With PBEsol ΔSCF on r2SCAN+rVV10 geometries, we obtain for a Si atom (in Cl4HOSi2; bonded to O, Cl and Si, and to O of the surface) of the adsorbed product of the step O-Si(SiCl3)Cl2* + H2O → O-Si(SiCl3)Cl(OH)* + HCl (earlier: Si2Cl6 binds at O-H and loses Cl as HCl; SiCl3 = trichlorosilyl) on amorphous SiO₂ surface with OH at an areal density of 4.1 nm⁻² (areal coverage of 0.69 per square nanometer) (remark: not checked against measurements; one small patch, and a learned potential made the glass; the surface is metastable, as it has a lower form; the product may have lower forms) a Si 2p3/2 BE shift (reference: Si attached to Si and 3 Cl in Si₂Cl₆ vapor) of -1.16 eV.